First-principles data

We ran HSE06 hybrid DFT on a Pt dopant on a Cu site in Y₂AuCuSi₂ (P-6m2) (on 1 of 4 sublattice sites) and found that its substitution energy is -1.87 eV. We ran revTPSS on Cd substituting for Ga (site 1 of 2) in Cs3GaP2 (P21/c) (1 in 8) (remark: doubtful: it includes the strain energy of another functional's geometry) and found that its substitution energy is 1.42 eV.